{"formula": "LaY3Ag4O4", "sg": "I4mm", "case": "+2% (100) biaxial strain", "xc": "r2SCAN meta-GGA", "cell volume per atom [Å3/atom]": 20}
{"formula": "In4Al2PAs5", "sg": "P3m1", "xc": "PET-OMat-S+D3(BJ) (machine-learned potential)", "remark": "without LO-TO splitting", "highest optical phonon frequency at Γ [1/cm]": 423}
{"formula": "VRu2Zn", "sg": "Fm-3m", "xc": "r2SCAN meta-GGA", "enthalpy of formation [eV per atom]": -0.3}
{"formula": "FeAu9Cu2", "sg": "P4/mmm", "xc": "GGA-PBEsol", "net magnetic moment μ [μ_B/atom]": 0.3}
{"formula": "Be3Hg2S3Te2", "sg": "I-4m2", "xc": "r2SCAN meta-GGA", "cell volume per atom [Å3/atom]": 22}
{"formula": "PbAgTeF", "sg": "P4/nmm", "xc": "SevenNet-l3i5 (machine-learned potential)", "cell volume per atom [Å3/atom]": 24}
{"formula": "Zr5Sb4", "sg": "P63/mcm", "case": "-3% biaxial strain parallel to (11-20), zero out-of-plane strain", "xc": "PET-OMAD-S (machine-learned potential)", "strain energy [meV/atom]": 33.24, "average in-plane stress (σxx + σyy)/2 (tensile > 0) [GPa]": -8.986}
{"formula": "Ta2Sn3Te10", "sg": "P-3m1", "case": "+2% biaxial strain in the (0001) plane", "xc": "rev-vdW-DF2", "density of electronic states g(E) within roughly 0.4 eV on either side of the Fermi level [states/eV per atom]": 0.652, "strain energy [meV/atom]": 4.689, "average in-plane stress (σxx + σyy)/2 (tensile > 0) [GPa]": 1.092}
{"formula": "C6H8B2O4", "sg": "P-1", "case": "-1.2% (010) biaxial strain", "xc": "G0W0+BSE", "binding energy of the first direct exciton [eV]": 1.488, "energy of the lowest optically active exciton [eV]": 4.401, "589 nm refractive index with excitonic contributions included": 1.746}
{"formula": "Li2ZnTi3O8", "sg": "P213", "xc": "GGA-PBEsol", "remark": "without LO-TO splitting", "highest optical phonon frequency at Γ [1/cm]": 714}
{"formula": "NbWFe2Co8", "sg": "P-4m2", "case": "+0.75% biaxial strain in the (100) plane", "xc": "GGA-PBEsol", "cell volume per atom [Å3/atom]": 11}
{"formula": "Y2BiTe", "sg": "Fd-3m", "xc": "PET-OMat-S (machine-learned potential)", "enthalpy of formation [eV per atom]": -1.1}
{"formula": "Ti2Ru7", "sg": "Fmmm", "case": "+1.5% uniaxial strain along [001], other dimensions held", "xc": "r2SCAN meta-GGA", "mean nearest-neighbor separation [Å]": 2.518, "minimum distance from Ti to its nearest neighbors [Å]": 2.763, "longest Ti bond length in the first coordination shell [Å]": 3.243}
{"formula": "BaAuSn3", "sg": "I4mm", "case": "-1% (001) biaxial strain", "xc": "GGA-PBEsol", "density of electronic states g(E) within roughly 0.2 eV on either side of the Fermi level [states/eV per atom]": 0.243, "strain energy [meV/atom]": 1.322, "average in-plane stress (σxx + σyy)/2 (tensile > 0) [GPa]": -0.788}
{"formula": "PbZrO3", "sg": "Amm2", "xc": "HSE06 hybrid DFT", "calculated lowest direct bandgap [eV]": 3.986}
{"formula": "Li10SiP2Se12", "sg": "P42mc", "case": "uniaxial strain ∥ [100]: -0.5%", "xc": "r2SCAN meta-GGA", "calculated lowest direct bandgap [eV]": 1.946}